With HSE06 hybrid DFT, we obtain for neutral palladium on the indium site in PdAu₂In (No. 119) (supercell size: 32 atoms) an electronic DOS in a window of about ±0.4 eV centered on the Fermi energy of 0.282 states/eV per atom.
Calculations on the (110) facet of HfTiPdCu (No. 99) (9.1 Å thick film) with DFT (PBEsol) yield a computed band gap of 0.00 eV.
Calculations on the (11-20) facet of K₃Cl₂I (No. 164) (4.6 Å thick film) with HSE06 hybrid DFT yield a surface energy per unit area of 0.18 J/m^2.
Calculations on substitutional sulfur on the chlorine site in cesium silver indium chloride (No. 139) (1 out of 18) with HSE06 hybrid DFT yield an energy of substitution of 3.11 eV.
In experiments on CeC2 (I4/mmm), the work function is 2.49 eV. Calculations on the (110) facet of tetragonal cerium dicarbide (No. 139) (15.7 Å thick film) with DFT (PBEsol) yield a work function of 2.68 eV.
Calculations on a neutral missing palladium atom in YPdGa₂Al₄ (No. 123) (supercell size: 32 atoms) with HSE06 hybrid DFT yield an electronic DOS in a window of about ±0.4 eV centered on the Fermi energy of 0.191 states/eV per atom.
In the lab, undoped Ta2O5 (phase not stated) shows a band gap of 4.2 eV (300 K). With HSE06 hybrid DFT, we obtain for substitutional cerium on the tantalum site in tantalum pentoxide (No. 59) (Ce doping level: 12.5%) a computed width of the largest electronic gap close to E_F of 2.705 eV and a computed occupied-unoccupied gap of 0.000 eV.
With DFT (PBEsol), we obtain for AuAl (No. 62) a cell volume per atom of 16.9 A^3/atom.
With HISS, we obtain for the (10-10) facet of Au₇In₆Sb₂ (No. 164) (7.9 Å thick film) a computed band gap of 0.00 eV.
With HSE06 hybrid DFT, we obtain for neutral magnesium on the strontium site in SrMg₅ (No. 191) (supercell size: 72 atoms) an electronic DOS in a window of about ±0.4 eV centered on the Fermi energy of 0.487 states/eV per atom.
Calculations on the (100) facet of BaIn₃Bi (No. 107) (4.9 Å thick film) with r2SCAN meta-GGA (remark: doubtful: the cells may differ in a second way, such as a distortion that only some of them made, so their differences needn't come from the stated change) yield a work function of 3.44 eV.
Calculations on NbS₂F₂ (No. 2) with r²SCAN+D3(BJ)-ATM+SOC (remark: doubtful) yield a directional harmonic mean hole mass ⟨1/m_h*⟩⁻¹ of 3.739 m₀.